formula & space group & case & method & remark & net unpaired spin inside the atomic Voronoi polyhedron [electrons] \\
\hline
3C-silicon carbide & No. 216 & complex formed by a P substitutional on Si and a Si monovacancy, 3C polytype, charge -1, spin 1, about Cs symmetry, nucleus: Si with 4 C at 1.82 to 1.91 Å, 1.82 Å from the atom with the most spin, mean of 2 alike & r2SCAN on HSE06 geometries & - & 0.001 \\
baddeleyite-type hafnium dioxide & - & complex formed by a C substitutional on O and a Si substitutional on Hf, charge -1, spin 1/2, on the O site with 4 Hf at a mean 2.20 Å, about C1 symmetry, nucleus: Hf with 6 O at 2.03 to 2.26 Å and 1 C at 2.38 Å, 2.38 Å from the atom with the most spin & PBEsol on HSE06 geometries & this charge is never the stable one & 0.054 \\